DFT results

a-SiO2 with Si-CH3 species at an areal density of 4.1 nm⁻², etch step (*O)3Si(CH3) + HF(g) + HF(g) → (*O)3SiF + CH4(g) + HF(g) (HF replacing CH3, with a second HF as the proton's relay), reacting Si initially has nearest neighbors O at 1.61, 1.64 and 1.66 Å and C at 1.84 Å and loses its bond to the one at 1.84 Å, 1.45 nm² cell / HSE06-D3(BJ)//r2SCAN+rVV10 with a CCSD(T) cluster correction (remark: r2SCAN+rVV10 missed its lab check on barriers; a higher saddle may lie on the way; may include the release of crowding strain; one patch of a glass that a learned potential made; one site of one small amorphous model) / activation barrier relative to the adsorbed reactants 2.74 eV / energy of the transition state with respect to the infinitely separated reactants 1.94 eV / backward barrier from the surface-bound products 4.10 eV